When Ag2CuPS4 (I-4) is calculated with an optimally tuned hybrid (PBE-based), the tuned short-range Fock exchange fraction α is 26.4 % and the spread of the Wannier function used for tuning is 3.62 Å².
When LuInO<sub>3</sub> (#73) is calculated with the study of doping limits (r2SCAN, against HSE06's band edges), the p-type Fermi-level pinning energy above the valence-band maximum is 0.70 eV.
When HfTiTc (Imma) is calculated with r2SCAN, the crystal elongation from the Wulff construction is 1, the equilibrium crystal shape (ECS) flatness is 1.02, the percentage area of the main crystallographic form in the equilibrium habit is 31 %, the mean surface energy of the equilibrium morphology is 2.47 J m⁻², the E<sub>f</sub> of a 5 nm nanoparticle is -0.047 eV atom⁻¹ and the sphericity Ψ of the equilibrium particle shape is 0.97.
When CsSmSe<sub>2</sub> (#166) is calculated with HSE06 (remark: 4f levels left out), the calculated band gap is 2.55 eV.
We ran r2SCAN on HfNi<sub>2</sub>Al<sub>5</sub> (#139) and found that its crystal elongation from the Wulff construction is 1.01, its equilibrium crystal shape (ECS) flatness is 1, its percentage area of the main crystallographic form in the equilibrium habit is 49 %, its mean surface energy of the equilibrium morphology is 1.81 J m⁻², its E<sub>f</sub> of a 5 nm nanoparticle is -0.374 eV atom⁻¹ and its sphericity Ψ of the equilibrium particle shape is 0.94.
We ran r2SCAN+rVV10 on a (110) slab of Al<sub>2</sub>GeTe (#122) and found that its semi-local DFT electron affinity (EA) is 3.79 eV and its ionisation energy I at the semilocal level is 5.05 eV.
We ran r2SCAN on a (01-12) slab of Ba<sub>3</sub>ZnNb<sub>2</sub>O<sub>9</sub> (#164) and found that its surface energy γ is 0.90 J m⁻².
When Mg<sub>4</sub>Se<sub>3</sub>S (#25) is calculated with r2SCAN+rVV10, the atomic volume is 25.1 Å3/atom.